r2SCAN meta-GGA run on In2V2O7 (Fd-3m, no. 227) (remark: the magnetic order is undecided) finished: magnetic moment = 0.2 μ_B/atom
r2SCAN+rVV10 run on Sc4Co7Ge6 (Im-3m, no. 229) finished: mean atomic volume = 14 Å3/atom
r2SCAN meta-GGA run on La2MnPd9 (P4/mmm, no. 123) finished: formation energy from the elements = -0.6 eV atom⁻¹
r2SCAN meta-GGA run on Pb5ZrTi4O15 (Cmm2, no. 35) finished: mean atomic volume = 13 Å3/atom
r2SCAN meta-GGA run on Cu2CdGeTeS3 (Cm, no. 8) finished: aa component of the lattice thermal conductivity tensor at room temperature (BTE with r2SCAN force constants) = 3.72 W/(m K), lattice thermal conductivity along the b axis at room temperature (BTE, r2SCAN) = 3.65 W/(m K), lattice thermal conductivity along [001] at room temperature obtained by solving the BTE with r2SCAN force constants = 3.31 W/(m K), Λ at κ_cum/κ_L = 0.5 (r2SCAN phonon BTE, 300 K) = 130.4 nm, isotope-pure κ_ph at room temperature, averaged over directions (BTE, r2SCAN) = 3.56 W/(m K), r2SCAN four-phonon scattering fraction for heat-carrying modes at room temperature = 15.2 %
strained cells' levels (r2SCAN, without spin-orbit coupling) run on Bi2SeS2 (R-3m) finished: hole deformation potential = 3.2 eV
r2SCAN meta-GGA run on cubic BaNbO3 finished: ΔR between polarizations at 633 nm = 0 points, redness minus yellowness (a* − b*) = 35.6
r2SCAN+rVV10 run on Ba4SrO5 (I4/m, no. 87) finished: mean atomic volume = 20 Å3/atom
r2SCAN+rVV10 run on Sr2Cu2ZrS5 (C2/m, no. 12) finished: formation energy from the elements = -1.7 eV atom⁻¹
strained cells' levels (r2SCAN, without spin-orbit coupling) run on Te2O5 (P21) finished: electron deformation potential = 5.1 eV
r2SCAN meta-GGA run on Gd2Cu2As3O (P4/nmm, no. 129) finished: density ρ = 7.95 g/cm^3, energy relative to competing phases = 2 meV per atom, atomisation energy per atom = 4.80 eV atom⁻¹, total DOS at the Fermi energy = 0.37 per eV per atom
r2SCAN, at 300 K with vibrations run on Sc3Te4 (I4/mmm, no. 139) finished: mean atomic volume at room temperature (r²SCAN, lattice vibrations included) = 28.73 Å3/atom